Simulation summary

lithium manganese borate (#174), Zn_Li, site fraction 1/6; r2SCAN+rVV10 (remark: not the ground state; doubtful: the moment doesn't fit the electron count, so bands are partly filled on this k-mesh); net spin magnetic moment per cell: 30.28 μB; largest local magnetic moment (spin contribution): 4.327 μB
BaCaRu2O8 (#148), neutral V_O (3-fold site), 36-atom supercell; GGA-PBEsol (remark: doubtful); net spin magnetic moment per cell: 8 μB; largest local magnetic moment (spin contribution): 0.912 μB
Na3Mn2SbO6 (#12), Pb_Mn, site fraction 1/6; r2SCAN+rVV10; net spin magnetic moment per cell: 5 μB; largest local magnetic moment (spin contribution): 4.386 μB
BaY2O4 (Cmcm), neutral O vacancy (next to 3 Y), 28-atom cell; r²SCAN; net spin magnetic moment per cell: 0.000 μB; largest local magnetic moment (spin contribution): 0.000 μB
antifluorite magnesium germanide, Mo_Mg, site fraction 1/32; GGA-PBEsol (remark: doubtful: the moment doesn't fit the electron count, so bands are partly filled on this k-mesh); net spin magnetic moment per cell: 2.309 μB; largest local magnetic moment (spin contribution): 1.165 μB
Rb4AuBr3 (Cmmm), neutral Rb vacancy (next to 1 Au and 5 Br), 32-atom cell; r2SCAN+D3(BJ)-ATM; net spin magnetic moment per cell: 1 μB; largest local magnetic moment (spin contribution): 0.311 μB
GaAl3P3As (Pm), neutral As vacancy, 32-atom cell; GGA-PBEsol (remark: doubtful); net spin magnetic moment per cell: 0.385 μB; largest local magnetic moment (spin contribution): 0.055 μB
InAl2B3N6 (#8), neutral B_i, 36-atom supercell; SCAN; net spin magnetic moment per cell: 1 μB; largest local magnetic moment (spin contribution): 0.258 μB
CsTlTe (#156), Zn_Tl, site fraction 1/9; HSE (remark: doubtful); net spin magnetic moment per cell: 0.500 μB; largest local magnetic moment (spin contribution): 0.030 μB
In4AlP4As (#44), Ru_In (site 3 of 4), site fraction 1/20; GGA-PBEsol (remark: doubtful: the moment doesn't fit the electron count, so bands are partly filled on this k-mesh); net spin magnetic moment per cell: 0.852 μB; largest local magnetic moment (spin contribution): 0.272 μB
Na2SiTeO6 (R3), F substituting for O (4-fold site), 1 in 24; r²SCAN; net spin magnetic moment per cell: 1 μB; largest local magnetic moment (spin contribution): 0.185 μB
Y2O2BrI (#99), Se_Br, site fraction 1/4; GGA-PBEsol; net spin magnetic moment per cell: 1 μB
InGa4BP6 (#1), neutral V_P (site 4 of 6), 24-atom supercell; r²SCAN (remark: doubtful); net spin magnetic moment per cell: 0.444 μB; largest local magnetic moment (spin contribution): 0.044 μB
GeBi2Te4 (R-3m), Si substituting for Te (3-fold site), 6.25% Si; optB88-vdW; net spin magnetic moment per cell: 0.004 μB; largest local magnetic moment (spin contribution): 0.001 μB
CaSnN2 (#166), neutral V_Sn, 28-atom supercell; r2SCAN+D3(BJ); net spin magnetic moment per cell: 4 μB; largest local magnetic moment (spin contribution): 0.432 μB
ScCu4Ga3O8 (#10), Cd_Ga (site 3 of 3), site fraction 1/6; AM05; net spin magnetic moment per cell: 1 μB; largest local magnetic moment (spin contribution): 0.093 μB
MgZrSi2O7 (#5), neutral H_i, 33-atom supercell; MGGAC; net spin magnetic moment per cell: 1 μB; largest local magnetic moment (spin contribution): 0.687 μB
ordered HfS0.2Se1.8 (#156), neutral Cu_i, 60-atom supercell; RS-DDH (remark: doubtful); net spin magnetic moment per cell: 0.500 μB; largest local magnetic moment (spin contribution): 0.084 μB
tetragonal CsAgCl2, neutral Cu_i, 32-atom supercell; HLE17 (remark: doubtful: the moment doesn't fit the electron count, so bands are partly filled on this k-mesh); net spin magnetic moment per cell: 0.501 μB; largest local magnetic moment (spin contribution): 0.031 μB
SrCa3O4 (Pm-3m), Ag substituting for Sr, 1 in 4; MGGAC; net spin magnetic moment per cell: 1.02 μB; largest local magnetic moment (spin contribution): 0.364 μB
Sc6RuCo (I4/mmm), neutral Co vacancy, 32-atom cell; r²SCAN (remark: doubtful); net spin magnetic moment per cell: 10.1 μB
vesignieite (BaH2Cu3V2O10) (#12), S_O (site 1 of 4), site fraction 1/20; GAM (remark: not the ground state; doubtful: the moment doesn't fit the electron count, so bands are partly filled on this k-mesh); net spin magnetic moment per cell: 1 μB; largest local magnetic moment (spin contribution): 0.325 μB
zinc blende beryllium telluride, Ge_Te, site fraction 1/27; r2SCAN+D3(BJ); net spin magnetic moment per cell: 2 μB; largest local magnetic moment (spin contribution): 0.403 μB
In3Ga2N5 (Cm), Si substituting for N (site 2 of 5), 1 in 15; revPBE0 (remark: doubtful); net spin magnetic moment per cell: 0.500 μB; largest local magnetic moment (spin contribution): 0.064 μB
magnesium metasilicate post-perovskite, In_Si, site fraction 1/12; r²SCAN; net spin magnetic moment per cell: 0.977 μB; largest local magnetic moment (spin contribution): 0.049 μB
PdSiS3 (#12), Bi_Pd, site fraction 1/6; PBEsol+SOC (remark: doubtful: the moment doesn't fit the electron count, so bands are partly filled on this k-mesh); net spin magnetic moment per cell: 0.768 μB; largest local magnetic moment (spin contribution): 0.319 μB; maximum magnitude of the site-projected orbital moment: 0.021 μB
CrGaAl2 (#139), Ti_Cr, site fraction 1/8; r²SCAN (remark: doubtful); net spin magnetic moment per cell: 2.092 μB
MgCdZn4S6 (#146), neutral V_Cd, 48-atom supercell; MGGAC; net spin magnetic moment per cell: 1.994 μB; largest local magnetic moment (spin contribution): 0.248 μB
rhombohedral lanthanum aluminate (#167), Eu_La, site fraction 1/8; HLE17; net spin magnetic moment per cell: 6 μB; largest local magnetic moment (spin contribution): 6.242 μB
TlO4Br (Pnma), Cd substituting for Tl, 1 in 4; TPSS (remark: doubtful); net spin magnetic moment per cell: 0.333 μB; largest local magnetic moment (spin contribution): 0.061 μB
GdP5 (#11), La_Gd, site fraction 1/6; GGA-PBEsol (remark: doubtful); net spin magnetic moment per cell: 34.73 μB; largest local magnetic moment (spin contribution): 6.961 μB
silver aluminate (#33), Fe_Al, site fraction 1/8; r2SCAN+rVV10; net spin magnetic moment per cell: 5 μB; largest local magnetic moment (spin contribution): 3.837 μB